Q: What does GGA-PBEsol give for Zn at the Ni position (Zn_Ni) (site 2 of 3) in MnFe3PtNi3 (space group Imm2, no. 44) (dopant: Zn, 16.7%)?
A: The near-Fermi-level density of states (DOS, window half-width ≈ 0.4 eV) is 1.007 states/eV per atom, the spin polarisation of the electronic states near the Fermi level is -5.29 %, the net spin magnetization integrated over the cell is 23.92 μ_B and the highest spin moment of any atom is 2.745 μ_B.

Q: What does HSE06 hybrid DFT give for Pt substituting for Li in Li2Ba2ZrS5 (space group C2/m) (1 in 6) (remark: doubtful: it includes the strain energy of another functional's geometry)?
A: The energy of substitution is 2.92 eV.

Task: estimate the DFT-LDA result for a (010) slab of Li2ZrO3 (lithium zirconate) (space group Cmmm, no. 65) (film thickness 19.0 Å).
Answer: E_vac − E_VBM 6.20 eV

Q: What does HSE12s give for a (11-20) slab of AuIn4Sb (space group R-3m, no. 166) (film thickness 6.9 Å)?
A: The near-Fermi-level density of states (DOS, window half-width ≈ 0.2 eV) is 0.396 states/eV per atom.

Task: estimate the HSE06 hybrid DFT result for a (110) slab of zircon-type dysprosium vanadate (film thickness 5.0 Å).
Answer: net magnetization 0.83 μ_B/atom

Task: estimate the HSE06 hybrid DFT result for Au at the Si position (Au_Si) in Mg2SiO4 (magnesium orthosilicate) (space group P-3m1, no. 164) (site fraction 1/6) (remark: doubtful).
Answer: calculated largest eigenvalue gap in the neighborhood of the Fermi level 2.720 eV
Experiment gives undoped Mg2SiO4 (forsterite, Pnma) a band gap of 8.8 eV.

Task: estimate the r2SCAN meta-GGA result for a neutral Si-site vacancy (V_Si) (site 4 of 8) in Si4C3Ge (space group Pm, no. 6) (supercell of 32 atoms).
Answer: near-Fermi-level density of states (DOS, window half-width ≈ 0.4 eV) 0.118 states/eV per atom

Q: What does GGA-PBEsol give for Se at the Br position (Se_Br) (4-fold site) in RbBr2Cl (space group P-1, no. 2) (site fraction 1/12)?
A: The net spin magnetization integrated over the cell is 1 μ_B and the highest spin moment of any atom is 0.442 μ_B.

Task: estimate the PET-OMAD-S (machine-learned potential) result for LaAuSi (space group Cmcm, no. 63).
Answer: V/N 22.6 Å^3/atom

Task: estimate the TASK result for a (010) slab of CoPdAu2Sn4 (space group C2/m, no. 12) (film thickness 10.3 Å).
Answer: near-Fermi-level density of states (DOS, window half-width ≈ 0.2 eV) 0.563 states/eV per atom

Task: estimate the GGA-PBEsol result for Hf8Al3GaN4 (space group R-3m).
Answer: near-Fermi-level density of states (DOS, window half-width ≈ 0.4 eV) 0.333 states/eV per atom and ΔE_mix vs. R-3m Hf2GaN and R-3m Hf2AlN 2.952 meV/atom

Task: estimate the DFT-LDA result for ScIn2GaO6 (space group R3, no. 146).
Answer: V/N 11.3 Å^3/atom

Q: What does HSE06 hybrid DFT give for a (001) slab of CsAuTe (space group Pmma, no. 51) (film thickness 7.3 Å)?
A: The electron affinity (EA) is 1.82 eV.

Q: What does r2SCAN meta-GGA give for the (110) surface of Ir4CoAl5 (space group P4/mmm) (8.4 Å film)?
A: The net magnetization is 0.06 μ_B/atom.

Task: estimate the rev-vdW-DF2 result for ZrVS2Se2 (space group P-3m1).
Answer: near-Fermi-level density of states (DOS, window half-width ≈ 0.4 eV) 0.446 states/eV per atom, spin polarisation of the electronic states near the Fermi level 51.31 % and highest spin moment of any atom 1.098 μ_B

Q: What does r2SCAN meta-GGA give for the (11-20) surface of CoPt2Cu2 (space group R3m) (5.3 Å film)?
A: The workfunction is 4.80 eV.

Q: What does r2SCAN meta-GGA give for a neutral Ta vacancy (5-fold site) in Sc2Ta3C4 (space group C2/m) (27-atom cell, from the pure elements)?
A: The ΔE_f is 5.48 eV.

Q: What does r2SCAN meta-GGA give for Ni at the Cu position (Ni_Cu) in infinite-layer SrCuO2 (space group P4/mmm, no. 123) (site fraction 1/8)?
A: The highest spin moment of any atom is 0.495 μ_B.

Q: What does GGA-PBEsol give for the (100) surface of V2Ni3 (space group Cmcm) (12.6 Å film)?
A: The workfunction is 4.92 eV.

Q: What does PBEsol+DMFT give for the (110) surface of LiMoOsAl (space group F-43m) (8.5 Å film)?
A: The largest lasting magnetic moment of any d shell in the paramagnetic regime is 0.210 μ_B, the largest instantaneous d-shell moment m_inst is 1.812 μ_B and the quasiparticle mass enhancement is 1.077.

Task: estimate the r2SCAN meta-GGA result for Mo10CuRhAl4 (space group I-42m, no. 121).
Answer: formation energy -0.14 eV atom⁻¹

Q: What does GGA-PBEsol give for a (010) slab of Hf2TaNbO8 (space group Cmm2, no. 35) (film thickness 10.2 Å) (remark: doubtful: a label or description may not fit the structure that was computed)?
A: The surface energy σ is 0.96 J m-2.

Task: estimate the GGA-PBEsol result for a neutral O-site vacancy (V_O) (site 2 of 2) in RbC3O3 (rubidium rhodizonate) (space group C2/m, no. 12) (supercell of 28 atoms).
Answer: photon energy at which the absorption coefficient reaches 10 μm⁻¹ 1.370 eV, 589 nm reflectivity 9.447 %, refractive index n (λ = 589 nm) 1.517, extinction coefficient k at 589 nm 0.605, refractive index n (λ = 193 nm) 1.518 and extinction coefficient k at 193 nm 0.176

Task: estimate the DFT-LDA result for Ti at the Bi position (Ti_Bi) in GeBi2Te4 (space group R-3m, no. 166) (site fraction 1/8).
Answer: net spin magnetization integrated over the cell 1 μ_B and highest spin moment of any atom 0.880 μ_B

Q: What does r2SCAN meta-GGA give for a (100) slab of Au3Cu (space group I4/mmm, no. 139) (film thickness 7.9 Å)?
A: The workfunction is 4.85 eV.

Q: What does r2SCAN meta-GGA give for neutral Sr on the Mg site (Sr_Mg) (next to 8 Mg and 2 Pt) in SrMg11Pt (space group P-1, no. 2) (supercell of 26 atoms)?
A: The average nearest-neighbor outward relaxation at the defect site is 0.181 Å and the maximum host-atom displacement Δr_max is 0.229 Å.

Task: estimate the r²SCAN+rVV10 result for P at the N position (P_N) in Co8N (space group Fm-3m, no. 225) (site fraction 1/4) (remark: doubtful: it includes the strain energy of another functional's geometry).
Answer: energy of substitution 1.52 eV

Q: What does r²SCAN+D3(BJ) give for a neutral S-site vacancy (V_S) (site 3 of 4) in TiMo2NbS8 (space group Imm2, no. 44) (pure-element reservoirs, 24-atom supercell)?
A: The ΔE_f is 3.64 eV.

Task: estimate the MS-PBEl result for a (101) film of RhSn2 (about 11 Å thick, with Ga for the outermost Sn).
Answer: calculated band gap 0.00 eV

Task: estimate the DFT-LDA result for a (001) slab of BeTlBr3 (space group C2/m, no. 12) (film thickness 16.3 Å) (remark: doubtful: it includes the strain energy of another functional's geometry).
Answer: surface energy σ 0.10 J m-2

Q: What does r2SCAN meta-GGA give for YSi (yttrium monosilicide) (space group Cmcm, no. 63)?
A: The formation energy is -0.89 eV atom⁻¹.

Q: What does r²SCAN+rVV10 give for PdNiAu2Sn6 (space group P21/c)?
A: The V/N is 21.5 Å^3/atom.